DFT results

SnGeSeTe (010) (No. 160), film 8.4 angstroms in thickness by optB88-vdW (remark: doubtful: it includes the strain energy of another functional's geometry) -> surface energy 0.39 J/m2
IrCoNiSi6 (I4mm), (100) surface, 3.8 Å film by GGA-PBEsol -> surface energy 1.62 J/m2
Rh2O3(II)-type alumina (100), film 14.2 angstroms in thickness by SevenNet-l3i5+D3(BJ) (machine-learned potential) -> surface energy 1.80 J/m2; vs experimental value: Al2O3 (phase not stated): mean surface energy 0.905 J/m² (face)
RbNaHI (110) (No. 99), film 6.1 angstroms in thickness by GGA-PBE -> surface energy 0.07 J/m2
Pd4Se (001) (No. 114), film 5.6 angstroms in thickness by GGA-PBEsol -> surface energy 1.26 J/m2
ordered Hg0.5Cd0.5Se (11-20) (No. 156), film 8.8 angstroms in thickness by Stillinger-Weber (force field) -> surface energy 0.66 J/m2
CaNi2As2 (100) (No. 139), film 6.2 angstroms in thickness by GGA-PBE -> surface energy 0.96 J/m2
ordered Ge0.5Si0.5O2 (100) (No. 65), film 15.2 angstroms in thickness by r²SCAN -> surface energy 1.41 J/m2
CsCl-type MnRh (110), film 8.5 angstroms in thickness by PW91 (remark: doubtful: it includes the strain energy of another functional's geometry) -> surface energy 2.10 J/m2
AlBN2 (11-20) (No. 160), film 4.3 angstroms in thickness by rev-vdW-DF2 (remark: doubtful: it includes the strain energy of another functional's geometry) -> surface energy 1.91 J/m2
CoCu (11-20) (No. 187), film 3.7 angstroms in thickness by vdW-DF-cx (remark: doubtful: it includes the strain energy of another functional's geometry) -> surface energy 2.65 J/m2
ordered Sc0.75In0.25N (010) (No. 12), film 8.1 angstroms in thickness by PET-OMat-S+D3(BJ) (machine-learned potential) -> surface energy 2.86 J/m2
zinc-blende ZnTe (110), film 13.1 angstroms in thickness by GGA-PBEsol (remark: doubtful: it includes the strain energy of another functional's geometry) -> surface energy 0.34 J/m2; vs experimental value: surface energy 0.56 J/m² ((110) face, fracture energy, fracture experiments)
Ti2Pd3 (001) (No. 63), film 4.6 angstroms in thickness by MEAM (force field) -> surface energy 1.95 J/m2
alpha-quartz silica (10-10) (No. 154), film 7.1 angstroms in thickness by GGA-PBEsol (remark: doubtful: the cell's symmetry or starting geometry may have kept it from a lower structure) -> surface energy 2.57 J/m2; vs experimental value: surface energy 1.03 J/m² (quartz, (10-10) face)
In2GaAs3 (100) (No. 44), film 6.3 angstroms in thickness by GGA-PBEsol -> surface energy 0.61 J/m2
chalcopyrite silver gallium sulfide (110) (No. 122), film 8.0 angstroms in thickness by PET-OMat-S (machine-learned potential) -> surface energy 0.33 J/m2
CaMnSn (100) (No. 129), film 6.7 angstroms in thickness by GGA-PBEsol (remark: not the ground state) -> surface energy 0.96 J/m2
beta-copper(I) chloride (11-20), film 3.7 angstroms in thickness by PET-OMAD-S (machine-learned potential) -> surface energy 0.11 J/m2
NiAg3 (110) (No. 123), film 4.0 angstroms in thickness by GGA-PBEsol -> surface energy 1.34 J/m2
HfTiTaN3 (11-20) (No. 156), film 9.2 angstroms in thickness by GGA-PBE (remark: doubtful: it includes the strain energy of another functional's geometry) -> surface energy 2.50 J/m2
W2MoSi6 (001) (No. 21), film 19.8 angstroms in thickness by SevenNet-0 (machine-learned potential) -> surface energy 1.09 J/m2
Fe3Co2Ni (P-3m1), (11-20) surface, 4.0 Å film by GGA-PBE -> surface energy 2.04 J/m2
Mg2ZnO3 (10-10) (No. 164), film 5.1 angstroms in thickness by rigid-ion Morse (force field) -> surface energy 2.28 J/m2
V3Si4As2 (001) (No. 21), film 12.9 angstroms in thickness by GGA-PBEsol -> surface energy 2.03 J/m2
Y2Ni2Al (Immm), (100) surface, 8.3 Å film by WC (remark: doubtful: it includes the strain energy of another functional's geometry) -> surface energy 1.53 J/m2
titanium monosilicide (010) (No. 65), film 6.3 angstroms in thickness by WC (remark: doubtful: it includes the strain energy of another functional's geometry) -> surface energy 1.34 J/m2
GaAl3As4 (R3m), (11-20) surface, 4.0 Å film by DFT-LDA -> surface energy 0.73 J/m2
lutetium tantalate (010) (No. 7), film 10.1 angstroms in thickness by PET-MAD-S 1.6 (machine-learned potential) -> surface energy 1.02 J/m2
ordered Hf0.5Zr0.5H2 (010) (No. 12), film 3.5 angstroms in thickness by r²SCAN (remark: doubtful: it includes the strain energy of another functional's geometry) -> surface energy 1.70 J/m2
zinc tin antimonide (11-20) (No. 160), film 8.9 angstroms in thickness by DFT-LDA -> surface energy 0.62 J/m2
CdSnO3 (C2/m), (001) surface, 7.0 Å film by GGA-PBE (remark: doubtful: it includes the strain energy of another functional's geometry) -> surface energy 0.81 J/m2